DFT results

Crystal; Case; Theory; ¹⁴N nuclear quadrupole coupling constant [MHz]; Voronoi spin population of the atom [electrons]
AlN (aluminum nitride); B_Al-Hf_Al pair, charge 0, spin 1/2, about C1 symmetry, nucleus: N with 1 B at 1.58 Å, 2 Al at 1.94 to 1.95 Å and 1 Hf at 2.09 Å, 2.09 Å from the atom with the most spin; r2SCAN on HSE06 geometries; -1.59; 0.063